DFT results

compound  system  theory  remark  ⁷¹Ga quadrupolar coupling constant C_Q [MHz]
amorphous InGaZnO4 of low density (5.53 g/cm³)  Ga atom (bonded to 4 O; 2.94 Å from the defect) at interstitial H (charge -1; as a hydroxyl; nearest metals In at 2.5 Å, In at 2.7 Å, Ga at 2.9 Å, In at 3.0 Å and Ga at 3.0 Å)  HSE06 on r2SCAN geometries  such values missed their lab check; a learned potential made the glass; it may ionize in a larger cell; metals trap two of the electrons, and in HSE06 such forms are almost never as stable as charge +1  -8.1